monoclinic Au5CuNi2 (space group P2/m) | EAM (force field) | bulk modulus: 153 GPa
fluorite-type strontium fluoride, Ag at the Sr position (Ag_Sr), 1 in 8 | SCAN | calculated widest gap near the Fermi level: 4.619 eV | calculated gap between filled and empty levels: 1.174 eV
PtAgCu3 (space group R3m), (11-20) surface, 4.1 Å film | PBE | mean distance to the nearest neighbour: 2.530 Å | distance between the film's outermost nuclei: 3.014 Å | shortest distance between two atoms: 2.382 Å
C15 Laves phase Pd2Ba (space group Fd-3m), neutral Pd monovacancy (V_Pd), 24-atom cell, Ba-rich | PBEsol | formation energy: 0.70 eV
4H-zinc sulfide, Ga at the Zn position (Ga_Zn) (site 1 of 2), 1 in 16 | PBEsol | substitution energy: 1.61 eV
Co2Fe, (001) thin film, about 8 Å thick ({0001} on the underlying hexagonal axes), with Mn for the outermost Fe | PBEsol | work function: 4.94 eV
monoclinic Ga5P2NAs2 (space group Pm) | PET-OMat-S (machine-learned potential) | shear modulus (Hill average): 45.00 GPa | Young's modulus (Hill average): 112.2 GPa | highest zone-centre vibration of the computed cell: 527.3 cm⁻¹ | energy of mixing from Ga5P3As2 and Ga5N3As2 in the R3m structure: 42.11 meV/atom
TiMo2Si6 (space group C222), neutral Mo vacancy, 36-atom cell, from the pure elements | PBE | formation energy: 3.25 eV